Task: estimate the transition-state theory on optB88-vdW//r2SCAN+rVV10 result for the reaction Ru(dmpd)2 → C14H21Ru* + H* (by C-H scission; Ru(dmpd)2 = bis(2,4-dimethylpentadienyl)ruthenium) at a full inhibitor layer of aniline (bound by aniline → C6H6N* + ½ H2; 5.4 per nm²) on clean Cu(111) (1.48 nm² cell, gas at 10 Pa) (remark: not checked against measurements; a surface atom is drawn up, over an unknown barrier; from a constrained structure, not a true saddle; with estimated vibrations).
Answer: log10 of the surface reaction rate constant relative to the adsorbed state, k in s⁻¹, T = 250 °C -16.9

Task: estimate the transition-state theory on rev-vdW-DF2//r2SCAN+rVV10 result for the reaction Ru(tmm)(CO)3 → C7H5O3Ru* + H* (by C-H scission; Ru(tmm)(CO)3 = tricarbonyl(trimethylenemethane)ruthenium) at a full inhibitor layer of 1,3-diisopropylimidazol-2-ylidene (bound by IiPr → C9H15N2* + ½ H2; 1.9 per nm²), less one molecule per cell, on clean Ru(0001) (1.57 nm² cell, gas at 10 Pa) (remark: not checked against measurements; other bonds change too; with estimated vibrations).
Answer: log10 of the surface reaction rate constant relative to the adsorbed state, k in s⁻¹, T = 250 °C 11.9